Calculated properties

Compound & Theory & Remark & BDE at 298 K [kJ/mol] \\
\hline
gas-phase reaction Ti(NMe2)4(NH2Me) → Ti(NMe2)4 + MeNH2 & r2SCAN-D4//PBE0-D3(BJ) & not checked against measurements & 21.3 \\
gas-phase reaction SiEtF3 → SiEtF2 + F & ωB97M(2)//PBE0-D3(BJ) & - & 680.3 \\